{"compound": "mitrofanovite Pt3Te4", "system": "Sc dopant on a Pt site (ScPt) (next to 3 Pt and 3 Te), 1 of 12 replaced", "method": "vdW-DF2", "ΔE_sub [eV]": -1.4}
{"compound": "CdHg3Te4", "space_group": "P-4m2", "system": "Zn substituting for Hg (site 2 of 2), 1 in 12", "method": "PBEsol", "ΔE_sub [eV]": -0.4}
{"compound": "Ag2CdSe2SiTe2", "space_group": "Fmm2", "system": "As dopant on a Te site (AsTe), 1 of 8 replaced", "method": "r²SCAN", "ΔE_sub [eV]": 0.7}
{"compound": "MnAl6", "space_group": "Cmcm", "system": "Sb substituting for Al (site 1 of 3), 1 in 24", "method": "PET-OMAD-S (machine-learned potential)", "ΔE_sub [eV]": 0.8}
{"compound": "RuCoNi6Si8", "space_group": "Pm", "system": "Al substituting for Si (site 7 of 8), 1 in 16", "method": "PET-OMat-S (machine-learned potential)", "ΔE_sub [eV]": 0.2}
{"compound": "chalcopyrite silver gallium telluride", "system": "Fe dopant on an Ag site (FeAg), 1 of 8 replaced", "method": "r²SCAN", "ΔE_sub [eV]": 0.9}
{"compound": "ordered Hf0.5Zr0.5NbSn", "space_group": "I4mm", "system": "Sb dopant on a Sn site (SbSn) (next to 4 Hf, 4 Nb and 1 Zr), 1 of 10 replaced", "method": "PBEsol", "ΔE_sub [eV]": -0.5}
{"compound": "Cu7In", "space_group": "Fm-3m", "system": "Mn dopant on a Cu site (MnCu) (next to 10 Cu and 2 In), 1 of 28 replaced", "method": "SevenNet-0 (machine-learned potential)", "ΔE_sub [eV]": 0.4}
{"compound": "LaPt2B", "space_group": "P3212", "system": "Ba substituting for La, 1 in 9", "method": "TM", "remark": "doubtful: it includes the strain energy of another functional's geometry", "ΔE_sub [eV]": 1.5}
{"compound": "PdPt7", "space_group": "Fm-3m", "system": "Au dopant on a Pt site (AuPt) (next to 12 Pt), 1 of 28 replaced", "method": "r2SCAN+SOC", "ΔE_sub [eV]": 0.3}
{"compound": "K2PtCl6-type rubidium hafnium chloride", "system": "Te dopant on a Hf site (TeHf), 1 of 4 replaced", "method": "r²SCAN", "ΔE_sub [eV]": 7.3}
{"compound": "CoIrMn4Si2", "space_group": "P-4m2", "system": "Fe dopant on an Ir site (FeIr), 1 of 4 replaced", "method": "r²SCAN", "remark": "doubtful", "ΔE_sub [eV]": 0.9}